Computed values

the reaction MoH2Cp2* → MoH2(cyclo[CCHCHCHCH])(Cp)* + H* on Mo(110) precovered with 4.6 H per nm² (1.75 nm² cell) was studied in harmonic transition-state theory on r2SCAN+rVV10//rev-vdW-DF2 (remark: the same calculation in rev-vdW-DF2 missed its lab check on clean surfaces' barriers; may be too fast, as any rise to the separated fragments isn't counted), where its base-10 logarithm of the forward reaction rate constant in s⁻¹ at 200 °C equals 4.6, its base-10 logarithm of the forward reaction rate constant in s⁻¹ at 300 °C equals 6.1, its base-10 logarithm of the forward reaction rate constant in s⁻¹ at 400 °C equals 7.2 and its log10 of the unblocked reaction probability per gas-surface encounter at 300 °C (no blocking by the layer) equals 0.0. CH(ads) → C(ads) + H(ads) on Ru(10-11) was studied in harmonic transition-state theory on r2SCAN+rVV10//rev-vdW-DF2 (remark: the same calculation in rev-vdW-DF2 missed its lab check on barriers), where its base-10 logarithm of the forward reaction rate constant in s⁻¹ at 200 °C equals 5.3, its base-10 logarithm of the forward reaction rate constant in s⁻¹ at 300 °C equals 6.8, its base-10 logarithm of the forward reaction rate constant in s⁻¹ at 400 °C equals 7.8 and its log10(k_rev/s⁻¹) at 300 °C, per site at unit coverages equals 4.0. Within harmonic transition-state theory on rev-vdW-DF2, the reaction Al(Me-amd)(C2H5)* → Al(C2H5)* + Me-amd* on Al-terminated θ-CuAl2(001) (Me-amd: N,N'-dimethylacetamidinate) (remark: this method missed its lab check on barriers; the saddle has no imaginary mode on a rigid slab; DFT didn't follow the whole path) is found to have a base-10 logarithm of the forward reaction rate constant in s⁻¹ at 200 °C of 4.2, a base-10 logarithm of the forward reaction rate constant in s⁻¹ at 300 °C of 5.7, a base-10 logarithm of the forward reaction rate constant in s⁻¹ at 400 °C of 6.8 and a log10(k_rev/s⁻¹) at 300 °C, per site at unit coverages of 5.9. the reaction CH3CCH* → CH3CC* + H* on Ru/Si-terminated CsCl-type RuSi(110) was studied in harmonic transition-state theory on optB88-vdW//rev-vdW-DF2 (remark: the same calculation in rev-vdW-DF2 missed its lab check on barriers), where its base-10 logarithm of the forward reaction rate constant in s⁻¹ at 200 °C equals 4.5, its base-10 logarithm of the forward reaction rate constant in s⁻¹ at 300 °C equals 6.2, its base-10 logarithm of the forward reaction rate constant in s⁻¹ at 400 °C equals 7.3, its log10(k_rev/s⁻¹) at 300 °C, per site at unit coverages equals 7.0 and its log₁₀ of the surface reaction probability per collision from the gas phase at 300 °C equals 0.0. the reaction Ta(N(CH3)2)* → Ta* + N(CH3)2* on N-terminated ε-TaN(10-11) was studied in harmonic transition-state theory on rev-vdW-DF2 (remark: this method missed its lab check on barriers), where its base-10 logarithm of the forward reaction rate constant in s⁻¹ at 200 °C equals 1.0, its base-10 logarithm of the forward reaction rate constant in s⁻¹ at 300 °C equals 2.9, its base-10 logarithm of the forward reaction rate constant in s⁻¹ at 400 °C equals 4.2 and its log10(k_rev/s⁻¹) at 300 °C, per site at unit coverages equals 7.1. Within harmonic transition-state theory on RPBE//rev-vdW-DF2, Rh(C2H5)F2* dissociation into RhF2* and C2H5* on the Al/Rh-terminated RhAl(110) surface is found to have a base-10 logarithm of the forward reaction rate constant in s⁻¹ at 200 °C of -2.7, a base-10 logarithm of the forward reaction rate constant in s⁻¹ at 300 °C of -0.1, a base-10 logarithm of the forward reaction rate constant in s⁻¹ at 400 °C of 1.7 and a log10(k_rev/s⁻¹) at 300 °C, per site at unit coverages of 4.5. Within harmonic transition-state theory on rev-vdW-DF2, the reaction Al(Me-amd)(CH3)2* → Al(Me-amd)(CH3)* + CH3* on Rh(111) (Me-amd: N,N'-dimethylacetamidinate) (remark: this method missed its lab check on barriers) is found to have a base-10 logarithm of the forward reaction rate constant in s⁻¹ at 200 °C of 10.5, a base-10 logarithm of the forward reaction rate constant in s⁻¹ at 300 °C of 10.9, a base-10 logarithm of the forward reaction rate constant in s⁻¹ at 400 °C of 11.2, a log10(k_rev/s⁻¹) at 300 °C, per site at unit coverages of 6.5 and a log₁₀ of the surface reaction probability per collision from the gas phase at 300 °C of 0.0. CH2CHC* → CHCHC* + H* on the Si/Ti-terminated C54-TiSi2(131) surface (lattice parameters a < b < c) was studied in harmonic transition-state theory on r2SCAN+rVV10//rev-vdW-DF2 (remark: the same calculation in rev-vdW-DF2 missed its lab check on barriers; the barrier may be too low, as DFT didn't follow the whole path), where its base-10 logarithm of the forward reaction rate constant in s⁻¹ at 200 °C equals 2.7, its base-10 logarithm of the forward reaction rate constant in s⁻¹ at 300 °C equals 4.4, its base-10 logarithm of the forward reaction rate constant in s⁻¹ at 400 °C equals 5.6 and its log10(k_rev/s⁻¹) at 300 °C, per site at unit coverages equals 5.9. MoCl4* + H* → MoCl3* + HCl* on Si-terminated tetragonal MoSi2(112) was studied in harmonic transition-state theory on RPBE//rev-vdW-DF2 (remark: the barrier may be too low, as DFT didn't follow the whole path), where its log10 of the site-normalized forward rate constant in s⁻¹ at unit coverages, 200 °C equals -0.9, its log10 of the site-normalized forward rate constant in s⁻¹ at unit coverages, 300 °C equals 1.6, its log10 of the site-normalized forward rate constant in s⁻¹ at unit coverages, 400 °C equals 3.4 and its log10(k_rev/s⁻¹) at 300 °C, per site at unit coverages equals -4.4. Within harmonic transition-state theory on optB88-vdW//rev-vdW-DF2, the elementary step HCl* + O* → OH* + Cl* on CoSi2(111) with Si termination (remark: the same calculation in rev-vdW-DF2 missed its lab check on barriers) is found to have a log10 of the site-normalized forward rate constant in s⁻¹ at unit coverages, 200 °C of 12.6, a log10 of the site-normalized forward rate constant in s⁻¹ at unit coverages, 300 °C of 12.7, a log10 of the site-normalized forward rate constant in s⁻¹ at unit coverages, 400 °C of 12.8 and a log10(k_rev/s⁻¹) at 300 °C, per site at unit coverages of 3.2. Within harmonic transition-state theory on RPBE//rev-vdW-DF2, the reaction SiCH3* + H* → CH4* + Si* on Si-terminated Mo3Si(110) is found to have a log10 of the site-normalized forward rate constant in s⁻¹ at unit coverages, 200 °C of -5.9, a log10 of the site-normalized forward rate constant in s⁻¹ at unit coverages, 300 °C of -2.6, a log10 of the site-normalized forward rate constant in s⁻¹ at unit coverages, 400 °C of -0.2 and a log10(k_rev/s⁻¹) at 300 °C, per site at unit coverages of -6.4. Within harmonic transition-state theory on rev-vdW-DF2, the reaction Ir(EtCp)* → Ir(cyclo[C(CHCH3)CHCHCHCH])* + H* on Ir(111) (remark: this method missed its lab check on barriers) is found to have a base-10 logarithm of the forward reaction rate constant in s⁻¹ at 200 °C of 5.8, a base-10 logarithm of the forward reaction rate constant in s⁻¹ at 300 °C of 7.0, a base-10 logarithm of the forward reaction rate constant in s⁻¹ at 400 °C of 7.9 and a log10(k_rev/s⁻¹) at 300 °C, per site at unit coverages of 8.2.